Simulation summary

Q: What does transition-state theory on ωB97M-V//r²SCAN+rVV10 give for Mo(CO)6 adsorbed on amorphous Si3N4 surface with 4.3 F atoms and 4.3 NH groups per nm² (1.16 nm² cell, gas at 10 Pa) (remark: not checked against measurements; one patch of a glass that a learned potential made; the slab has a lower form)?
A: The lg θeq for molecular adsorption at 250 °C, with no reactions considered is -7.4.

Task: estimate the transition-state theory on optB88-vdW//r²SCAN+rVV10 result for HfI4 adsorbed on a full inhibitor layer of acetylacetone (enol) (bound by Hacac → C5H7O2* + ½ H2; 2.7 per nm²) on W (110), bare (1.48 nm² cell, gas at 10 Pa) (remark: not checked against measurements; with estimated vibrations).
Answer: lg θeq for molecular adsorption at 250 °C, with no reactions considered -8.4

Q: What does transition-state theory on r²SCAN+rVV10 give for MoCl5 adsorbed on a full inhibitor layer of pyrrole (bound by pyrrole → C4H4N* + ½ H2; 4.6 per nm²) on Mo (110), bare (1.54 nm² cell, gas at 10 Pa) (remark: not checked against measurements; each molecule is taken to wait as the bound ion; the adsorbed precursor is ionized, so this holds only at about one per cell; with estimated vibrations)?
A: The lg θeq for molecular adsorption at 400 °C, with no reactions considered is 0.0.

Q: What does transition-state theory on r²SCAN+rVV10 give for (cyclopentadienyl)tris(dimethylamido)hafnium adsorbed on a full inhibitor layer of 2,2,6,6-tetramethyl-3,5-heptanedione (enol) (bound by Hthd + OH* → C11H19O2* + H2O; 1.4 per nm²), less one molecule per cell, on amorphous SiO2 with 4.1 OH per nm² (1.45 nm² cell, gas at 10 Pa) (remark: not checked against measurements; one patch of a glass that a learned potential made; the slab has a lower form; with estimated vibrations)?
A: The lg θeq for molecular adsorption at 250 °C, with no reactions considered is -6.0.